Calculated properties

We ran HISS on Rb2NaMnH6 [P-3m1] and found that its calculated Eg is 3.55 eV.
We ran HSE06 on a (010) slab of Rh5Cu intermetallic [C2/m, no. 12] (thickness t = 3.8 Å) and found that its calculated Eg is 0.00 eV.